LaIn3Cu4O8 (R-3m) by PBEsol → E$_f$ -1.43 eV/atom
Cs2AgTlCl5F (I4mm) by r2SCAN → E$_f$ -1.61 eV/atom
tetragonal TiAuAl$_2$ (P4/mmm, No. 123) by vdW-DF-cx → E$_f$ -0.53 eV/atom
CaCoMnGe2 (I-4m2) by r2SCAN (remark: doubtful) → E$_f$ -0.44 eV/atom